Computed values

Formula  Symmetry  Theory  Remark  ΔHf [eV per atom]
Cs2K3CuBi2  R3m  PET-OMat-S (machine-learned potential)  -  -0.3
V16ON  Cmmm, no. 65  HSE06  -  -0.5
Li4ZnN2  R-3m, no. 166  r2SCAN  -  -0.5
Pd3Cu7  C2/m, no. 12  r2SCAN  -  -0.1
IrRhGa8Al2  I422, no. 97  r2SCAN  -  -0.4
InAl4Sb5  I-4m2, no. 119  revTPSS  doubtful: it includes the strain energy of another functional's geometry  -0.1
CaAl2Te4  I422, no. 97  HSE06  -  -0.9
MgZrPdAg  F-43m, no. 216  TM  doubtful: it includes the strain energy of another functional's geometry  -0.3